DFT results

Formula  Symmetry  Method  Result
Pd3 Rb2 S4  Fmmm, #69  r²SCAN+rVV10  calculated density 4.74 g cm⁻³; ΔE vs. competing phases -48 meV/atom; E_coh 3.89 eV atom⁻¹
As1 Li1 Mn2 O6  R3, #146  r²SCAN+U  magnetic moment per atom 0.20 Bohr magnetons per atom
B1 F1 S1  Amm2, #38  HSE06  computed direct band gap 3.99 eV
As2 K1 Nb1 O8  C2/c, #15  r²SCAN+rVV10  computed direct band gap 3.02 eV